Calculated properties

monoclinic ZrO2 [P21/c], La on Zr's site, charge 0, spin 1/2, about C1 symmetry, nucleus: Zr with 7 O at 2.04 to 2.26 Å, 3.18 Å from the atom with the most spin
functional: DD-PBE0 on HSE06 geometries
remark: a lower, rearranged state exists; the isotropic part is numerically unsure by about 3 MHz; the isotropic part lacks core polarization
⁹¹Zr isotropic hyperfine coupling constant: 4.17 MHz

ordered Hf0.5Zr0.5O2 [Pc], H(i)–H(i) center, polar orthorhombic phase, Hf and Zr in alternate (001) planes, charge -1, spin 1/2, about C1 symmetry, nucleus: Zr with 7 O at 2.06 to 2.33 Å and 1 H at 2.22 Å, 3.71 Å from the atom with the most spin
functional: hybrid DFT (HSE06)
remark: hardly checked against measurements for such a metal; this charge is never the stable one; much of the isotropic part may be the PAW potential's error; the isotropic part is numerically unsure by about 3 MHz; the orbital term is left out, and may be large; the isotropic part lacks core polarization
⁹¹Zr isotropic hyperfine coupling constant: 12.3 MHz